First-principles data

r²SCAN predicts that lanthanum oxycarbonate in Cmcm has a bulk modulus of 115 GPa. Boltzmann equation in r²SCAN gives calcite-type gallium borate (temperature: 300) a BTE-calculated mean phonon thermal conductivity κph at 300 K using the r²SCAN functional of 17.12 W m⁻¹ K⁻¹, a minimum over directions of the lattice thermal conductivity κl at 300 K from r2SCAN Boltzmann transport of 16.93 W m⁻¹ K⁻¹, a ratio of largest to smallest principal lattice thermal conductivity at 300 K from the phonon Boltzmann equation at the r²SCAN level of 1.03, a mean phonon Γ/ω at 300 K (r2SCAN BTE) of 1.09 % and a Wigner coherence term as a fraction of the total lattice thermal conductivity at 300 K (r2SCAN, Boltzmann transport) of 2.10 %. r²SCANh predicts that Ag6Cd3S3Sb4Se9 in R3 has a volume per atom of 27.6 Å3/atom. r²SCAN gives AsO3Tl in P21/c a mass per unit volume of 6.12 g/cm^3, an energy relative to competing phases of 41 meV/atom and an energy of cohesion of 3.91 eV/atom. r²SCAN gives the gallium aluminum phosphide GaAlP2 in R3m (temperature: 300) a LTC in the direction of easiest heat flow at 300 K from the phonon Boltzmann equation at the r2SCAN level of 60.06 W m⁻¹ K⁻¹, an average lattice thermal conductivity κL at 300 K without isotope scattering (Boltzmann transport equation, r2SCAN) of 56.70 W m⁻¹ K⁻¹, a four-phonon contribution to the total scattering rate of heat-carrying phonons at 300 K (BTE, r2SCAN) of 6.0 %, a phonon mean free path at which the normalized cumulative κL reaches 0.5 (BTE with r2SCAN, T = 300 K) of 379.0 nm, a phononic thermal conductivity κph parallel to the crystallographic a axis at 300 K from the BTE at the r2SCAN level of 60.06 W m⁻¹ K⁻¹ and a r2SCAN lattice thermal conductivity κL in the b direction at 300 K from the phonon Boltzmann equation of 60.06 W m⁻¹ K⁻¹. harmonic phonons (r²SCAN, with PBEsol+U's Born charges) gives GeLi2NiO4 in P2/c a lowest Γ-point optical phonon frequency (r2SCAN, negative if imaginary) of 165 cm^-1, a frequency of the top phonon branch at Γ at the r2SCAN level, ignoring LO-TO splitting of 643 cm^-1, a lowest cell-doubling phonon frequency (r2SCAN, negative if imaginary) of 79 cm^-1, a frequency of the leading phonon instability in r²SCAN (negative, 0 if no mode is unstable) of 0 cm^-1, a maximum phonon wavenumber at the r2SCAN level of 683 cm^-1 and an average phonon frequency (r2SCAN) of 383 cm^-1. r²SCAN+U gives BiNiO4 in I41md a net spin moment of 0.17 μB per atom. r²SCAN+rVV10 gives Cs3RbS3Te3 in P1 a calculated band gap Eg of 1.25 eV. r²SCAN+rVV10 gives the vanadium rhodium germanide VRhGe in F-43m a volume per atom of 15.8 Å3/atom. r²SCAN predicts that a (01-12)-oriented surface of indium aluminum fluoride In2AlF9 in P321 has a γ_surf of 0.91 J/m². r²SCAN gives Mg2Pd intermetallic in P6222 a volume per atom of 17.3 Å3/atom. r²SCAN+rVV10 predicts that gallium antimonide (temperature: 300) has a LTC in the direction of easiest heat flow at 300 K from the phonon Boltzmann equation at the r2SCAN level of 37.53 W m⁻¹ K⁻¹, an average lattice thermal conductivity κL at 300 K without isotope scattering (Boltzmann transport equation, r2SCAN) of 38.48 W m⁻¹ K⁻¹, a four-phonon contribution to the total scattering rate of heat-carrying phonons at 300 K (dispersion-corrected r2SCAN) of 22 %, a phonon mean free path at which the normalized cumulative κL reaches 0.5 (BTE with r2SCAN, T = 300 K) of 458.1 nm, a phononic thermal conductivity κph parallel to the crystallographic a axis at 300 K from the BTE at the r2SCAN level of 37.53 W m⁻¹ K⁻¹ and a r2SCAN lattice thermal conductivity κL in the b direction at 300 K from the phonon Boltzmann equation of 37.53 W m⁻¹ K⁻¹. Experimentally, GaSb (F-43m) has a thermal conductivity of 0.33 W/(cm K) (zincblende). r²SCAN predicts that calcite-type aluminum orthoborate (temperature: 300) has a LTC in the direction of easiest heat flow at 300 K from the phonon Boltzmann equation at the r2SCAN level of 45.20 W m⁻¹ K⁻¹, an average lattice thermal conductivity κL at 300 K without isotope scattering (Boltzmann transport equation, r2SCAN) of 44.96 W m⁻¹ K⁻¹, a four-phonon contribution to the total scattering rate of heat-carrying phonons at 300 K (BTE, r2SCAN) of 3.3 %, a phonon mean free path at which the normalized cumulative κL reaches 0.5 (BTE with r2SCAN, T = 300 K) of 36.6 nm, a phononic thermal conductivity κph parallel to the crystallographic a axis at 300 K from the BTE at the r2SCAN level of 45.20 W m⁻¹ K⁻¹ and a r2SCAN lattice thermal conductivity κL in the b direction at 300 K from the phonon Boltzmann equation of 45.20 W m⁻¹ K⁻¹. r²SCAN predicts that the sodium strontium gold antimonide NaSrAu2Sb2 in P-3m1 has an E_form of -0.69 eV/atom. r²SCAN predicts that NbCo in Pm-3m has a shear elastic modulus of 82 GPa and a modulus of elasticity of 216 GPa. r²SCAN predicts that zinc diarsenide in C2/c has a mass per unit volume of 5.26 g/cm^3, an energy relative to competing phases of 18 meV/atom and an energy of cohesion of 2.61 eV/atom. As measured, ZnAs2 (orthorhombic) has a density of 5.08 g/cm³. r²SCAN predicts that the dysprosium iron boride DyFeB4 in P2/m has a volume per atom of 9.5 Å3/atom. linear response in r²SCAN gives the strontium calcium silicide SrCa3Si8 in P-3m1 an electron-phonon coupling constant of 0.20. r²SCAN gives Sc3MgB4N2 in R-3m a mass per unit volume of 3.66 g/cm^3, an energy relative to competing phases of 58 meV/atom, an energy of cohesion of 5.97 eV/atom and a Fermi-level density of states of 0.16 per eV per atom. r²SCANh predicts that the yttrium silver magnesium telluride YAgMgTe3 in R3m has a calculated smallest direct gap of 2.61 eV, a mass per unit volume of 5.14 g/cm^3 and an energy relative to competing phases of 17 meV/atom. r²SCAN predicts that the magnesium tantalum nitride MgTaN2 in P63/mmc has a mass per unit volume of 9.37 g/cm^3, an energy relative to competing phases of 68 meV/atom, an energy of cohesion of 6.11 eV/atom and a Fermi-level density of states of 0.22 per eV per atom. r²SCAN with independent particles and G0W0's gap, where absorption reaches 1 per μm predicts that the barium magnesium phosphide BaMg2P2 in P-3m1 (remark: by direct transitions alone, 0.68 eV above the indirect gap) has an E(α = 1 μm⁻¹) of 2.83 eV. an independent-particle absorption spectrum (r²SCAN, shifted to HSE06's gap) gives HgGe2Si2O7 in P-1 (gap: HSE06, wavelength: 589, thickness: 500) a calculated energy of the absorption threshold above the fundamental gap of 0.17 eV, an optical constant n at 589 nm of 1.80 and a 589 nm birefringence of 0.336. r²SCAN predicts that a (110)-oriented surface of La12Ni5Bi intermetallic in Immm (NSP calculation) has a γ_surf of 0.73 J/m². r²SCAN, from the optical spectrum gives the calcium lutetium hafnium nitride CaLuHf2N4 in Imma a Drude plasma frequency of 4.97 eV. r²SCAN predicts that the strontium nickel titanium oxide Sr18NiTi8O36 in Fmmm has a mass per unit volume of 5.08 g/cm^3, an energy relative to competing phases of 0 meV/atom and an energy of cohesion of 6.03 eV/atom. Boltzmann equation in r²SCAN+rVV10 predicts that Al4Sb2SnTe in I-4 (temperature: 300) has a mean phonon thermal conductivity κph at 300 K calculated using r2SCAN with van der Waals corrections of 26.1 W m⁻¹ K⁻¹, a minimum over directions of the lattice thermal conductivity κl at 300 K from r2SCAN Boltzmann transport of 24.04 W m⁻¹ K⁻¹, a ratio of largest to smallest principal lattice thermal conductivity at 300 K from the phonon Boltzmann equation at the r²SCAN level of 1.13, a mean phonon Γ/ω at 300 K (r2SCAN BTE) of 0.47 % and a Wigner coherence term as a fraction of the total lattice thermal conductivity at 300 K (r2SCAN, Boltzmann transport) of 0.42 %. r²SCAN predicts that Mg2Cd2SeS3 in R3m has an E_form of -1.20 eV/atom. r²SCAN predicts that the thallium scandium oxide TlScO3 in R3c has a high-frequency dielectric constant ε∞ (r2SCAN) of 5.57. HSE06 predicts that Al4C4Mg3S in P63/mmc has a calculated band gap Eg of 2.52 eV. r²SCAN gives the (12-31) surface of Na12Sr2Ca(CN2)9 in P-3m1 (remark: perhaps lowered by a distortion) a γ_surf of 0.80 J/m². r²SCAN predicts that the lithium zirconium sulfide Li4Zr3S8 in R-3m has a bulk modulus of 48 GPa.